Computed values

With DFT (r2SCAN), we obtain for Bi diffusion by exchange with a vacancy in NbC in No. 225 (substituting for C, as a complex with a vacant C site) a net Bader charge of the Bi atom in the transition state of -0.61 e, a m_Bi at the TS of 0 μ_B, a defect relaxation volume in the saddle-point configuration of 29.9 Å^3, a nearest bismuth-niobium distance at the transition state of 2.53 Å and a nearest bismuth-carbon distance at the transition state of 2.80 Å.
With DFT (r2SCAN), we obtain for an added Bi atom in a-Ru₃₇Ta₃₇N₂₆ (initial guess: largest voids, structure relaxed, mean across sites) (remark: a learned potential made the glass) a Bader charge of Bi at its equilibrium site of -0.27 e, a volume assigned to bismuth at rest by Bader partitioning of the charge density of 24.4 Å^3, a magnetic moment of Bi at its equilibrium site of 0 μ_B and a minimum interatomic distance to Bi at its resting site of 2.68 Å.